DFT results

Compound, Space group, Case, Theory, Result
C2VW, Pmm2, "+3% (001) biaxial strain, out-of-plane dimension fixed", DFT (PBEsol), average nearest-neighbor distance 2.180 Å; minimum first-shell coordination distance d_min of C 2.180 Å; first-shell C bond distance (max.) 2.209 Å
AsGa2P, Cm, "ε = +1.6% along [001], all other strain components zero", DFT (PBEsol), average nearest-neighbor distance 2.391 Å; minimum first-shell coordination distance d_min of Ga 2.354 Å; first-shell Ga bond distance (max.) 2.467 Å